First-principles data

[DFT-r2SCAN] C54 TiSi2 in Fddd, (001) surface, 12.8 Å film: work function = 3.6 eV; vs experimental value: TiSi2 (Fddd): work function = 3.95 eV
[DFT-PBEsol] RuNiAl2, (110) film, about 10 Å thick, with Ge for the outermost Al: work function = 4.8 eV